DFT results

gaseous SbH2(NEt2), name: (diethylamido)dihydridoantimony | ωB97M-V//ωB97X-D3(BJ) | N 2p share of the orbital emptied by vertical ionization 69 % | H 1s share of the orbital emptied by vertical ionization 15 % | C 2p share of the orbital emptied by vertical ionization 8 % | root-mean-square radius of the orbital emptied by vertical ionization 1.6 Å